DFT results

formula	system	method	remark	EB(Hf 4f7/2) (adsorbate-free surface E_vac = 0, calibrated to one experimental line) [eV]
fluorinated monoclinic HfO2(-111), with 18.3 F per nm²	surface Hf atom (bonded to 3 O, 4 F and H; 2.2 Å below the adsorbate-free surface's top heavy atom) beside intact adsorbed Si2H6, coverage 0.76 per nm²	r2SCAN ΔSCF on r2SCAN+rVV10 geometries	its lab check passed, but had no case like this; the surface is metastable, as it has a lower form; its calibration, in a metal, may not carry over; less sure, as electrons probably drifted into a level that the hole pulls down; less sure for a transition metal in a compound	24.74